Calculated properties

formula	space group	case	theory	remark	result
H₂ adsorbed on Ru/Si-terminated CsCl-type RuSi(110)	-	-	rev-vdW-DF2	this method missed its lab check on binding energies	harmonic free energy of adsorption at 10 Pa (200 °C) 0.64 eV; harmonic free energy of adsorption at 10 Pa (300 °C) 0.84 eV; harmonic free energy of adsorption at 10 Pa (400 °C) 1.03 eV
hydrogenated amorphous silicon nitride (SiN:H) with 20% H (modelled as Si44N62H26)	-	reaction Si-N + HF → Si-F + H-N of one molecule with one Si-N bond, at one 1.8 Å bond picked as typical, with the attacked Si bonded to 4 N, and the leaving N to 3 Si at angles of 113° and 140° to the bond	PBE0-D3(BJ) on r2SCAN+rVV10 geometries	not checked against measurements; the glass is a bond-switching model	energy of the molecule beside the bond before it reacts (relative to the free gas and the empty glass) -0.20 eV
OH-terminated amorphous Ta₂O₅ (4.7 OH nm⁻²)	-	reaction O-H* + MoO2Cl2 → O-MoO2Cl* + HCl, cell footprint 1.27 nm², gas pressure set to 10 Pa	transition-state theory on HSE06-D3(BJ)//r2SCAN+rVV10	r2SCAN+rVV10 missed its lab check on sticking probabilities; a higher saddle may lie on the way; a lower path may exist; a proton moves first, over the path's highest saddle; one patch of a glass that a learned potential made; other bonds change too; the slab has a lower form; with estimated vibrations	log10 of the reverse rate constant in s⁻¹ (250 °C) 12.3; log10 of the reaction probability per collision (250 °C) 0.0
EtNH2 adsorbed on α-quartz SiO2(0001) with 9.7 geminal silanols per nm²	-	adsorbed without dissociation, 0.70/nm²	r2SCAN+rVV10	this method missed its lab check	adsorption energy (negative if bound) -0.80 eV
hydroxylated monoclinic HfO₂(001) with 7.6×10¹⁴ bridging OH/cm², after adsorbing 1.9×10¹⁴ HCl/cm²	-	in-plane supercell area: 1.05 nm2	r2SCAN+rVV10	-	shift of the vacuum level from the unmodified surface (against the potential deep in the slab) 0.46 eV
bare W(110)	-	inhibitor layer of diethyl disulfide (bound by Et2S2 → 2 C2H5S*), 1.48 nm² cell	r2SCAN+rVV10	this method missed its lab check on layers' densities and losses	reaction energy per added molecule (from 0 to 0.7 per nm²) -5.58 eV; reaction energy per added molecule (from 0.7 to 1.3 per nm²) -5.49 eV; reaction energy per added molecule (from 1.3 to 2 per nm²) -5.22 eV; reaction energy per added molecule (from 2 to 2.7 per nm²) -4.24 eV; reaction energy per added molecule (from 2.7 to 3.4 per nm²) -2.74 eV
clean Ir(111) surface after uptake of 5.2 Br atoms/nm²	-	removal of one surface atom as IrBr3(g), in-plane supercell area: 0.76 nm2	r2SCAN+rVV10	not checked against measurements; an upper bound	removal energy (at the easiest site found, with any ligands taken from the surface) 8.74 eV
otherwise H-covered Si(001) with a (2×1) reconstruction	-	reaction SiH2Cl* + H* → SiH2* + HCl(g) (elimination from an adsorbed fragment; the group's Cl leaves with the other site's H, and its Si atom bonds to that site) at neighbouring atoms of two dimers in one row (Ge-SiH2Cl and Ge-H), 2.36 nm² simulation cell	HSE06-D3(BJ)//r2SCAN+rVV10	not checked against measurements	reaction energy (to the separated products) 1.85 eV; reaction energy (to the adsorbed products, before desorption) 1.60 eV; desorption energy of the gaseous product 0.25 eV
amorphous In-Ga oxide (In:Ga = 1:2)	-	O atom (bonded to 2 In and 1 Ga at 1.87 to 2.09 Å), defect-free, quenched sample 2	HSE06 on r2SCAN geometries	such values missed their lab check; a learned potential made the glass	quadrupole coupling C_Q of ¹⁷O 5.45 MHz
reaction TiF4* + SiCl3* → TiF3* + SiCl3F* on Si-terminated C49-TiSi2(021) (axes a < c < b)	-	-	harmonic transition-state theory on r2SCAN+rVV10//rev-vdW-DF2	the same calculation in rev-vdW-DF2 missed its lab check on barriers; the saddle is only one stage's, and another may be higher; DFT didn't follow the whole path	log10 of the forward rate constant in s⁻¹ (200 °C, per site at unit coverages) 3.8; log10 of the forward rate constant in s⁻¹ (300 °C, per site at unit coverages) 5.2; log10 of the forward rate constant in s⁻¹ (400 °C, per site at unit coverages) 6.1
MoSi₂	I4/mmm, tetragonal	Au impurity, chemical-potential range limited by precipitation of the pure elements or by vacancies forming spontaneously, without other compounds as competing phases	RPBE on r2SCAN geometries	the same calculation in r2SCAN missed its lab check; may not be converged with the cell's size; this route is in doubt	equilibrium activation energy of diffusion by Mo vacancies, from its most stable site (Mo-rich) 10.94 eV; equilibrium activation energy of diffusion by Si vacancies, from its most stable site (Mo-rich) 2.28 eV; equilibrium activation energy of diffusion by Mo vacancies, from its most stable site (Si-rich) 7.64 eV; equilibrium activation energy of diffusion by Si vacancies, from its most stable site (Si-rich) 3.12 eV
amorphous indium gallium zinc oxide with an atomic ratio of In:Ga:Zn = 2:1:2	-	O atom (bonded to 2 In, 1 Ga and 1 Zn; 3.96 Å from the defect) at interstitial H (charge +1; as a hydroxyl; nearest metals Zn at 2.4 Å, Zn at 2.5 Å, In at 2.8 Å, Ga at 3.0 Å and In at 3.1 Å)	HSE06 on r2SCAN geometries	such values missed their lab check; a learned potential made the glass	quadrupole coupling C_Q of ¹⁷O 1.42 MHz